DFT results

* Sc4In2GaN7 [R3m]: BEEF-vdW (remark: doubtful: it includes the strain energy of another functional's geometry) heat of formation -0.9 eV/atom
* LaRh2Zn2B [P4/mmm]: PBEsol heat of formation -0.6 eV/atom
* Ca4Ir2Pt2C3N [Fmmm]: optB86b-vdW (remark: doubtful: it includes the strain energy of another functional's geometry) heat of formation -0.4 eV/atom
* HfGeN2O [I4mm]: SCAN (remark: doubtful: it includes the strain energy of another functional's geometry) heat of formation -1.3 eV/atom
* La2Ag2SiSn [P3m1]: r2SCAN+SOC (remark: doubtful: it includes the strain energy of another functional's geometry) heat of formation -0.6 eV/atom
* HfWGa [Imma]: PBEsol heat of formation -0.3 eV/atom
* Pb4Se3S [Cm]: optB88-vdW (remark: doubtful: it includes the strain energy of another functional's geometry) heat of formation -0.4 eV/atom
* Ca2Cd2SiGe [Imma]: HSE06 heat of formation -0.4 eV/atom